Simulation summary

1. Sc8P3S4O [R-3m]: r²SCAN+SOC D(E) averaged from about 0.4 eV below to about 0.4 eV above EF 0.395 states/eV per atom
2. Fe3LaBa2O9 [No. 164], neutral Ba-site vacancy, 45-atom cell: PBEsol D(E) averaged from about 0.4 eV below to about 0.4 eV above EF 0.289 states/eV per atom, degree of spin polarisation around EF -34.11 %, total spin magnetic moment of the cell 31.11 μB, largest local magnetic moment (spin contribution) 2.788 μB
3. CuNbSe2 (11-20) [No. 186], 7.0 Å film: HSE06 (remark: doubtful: it includes the strain energy of another functional's geometry) surface energy per unit area 0.95 J/m²
4. Hf2Si [No. 140], Sn at the Si position, 1 in 8: MS1 (remark: doubtful: it includes the strain energy of another functional's geometry) substitution energy E_sub 1.21 eV
5. Pd5ScS [No. 123], neutral S-site vacancy, 28-atom cell, from the pure elements: r²SCAN+rVV10+SOC formation enthalpy 1.58 eV
6. beta-Nb2C, La at the Nb position, 1 in 18: rev-vdW-DF2 D(E) averaged from about 0.4 eV below to about 0.4 eV above EF 0.581 states/eV per atom
7. ordered Hf0.5Ti0.5Ni (100) [No. 11], 9.5 Å film: SevenNet-l3i5 (machine-learned potential) surface energy per unit area 1.48 J/m²
8. Pb2AlTi5 (101) [No. 140], 11.6 Å film: WC work function φ 3.56 eV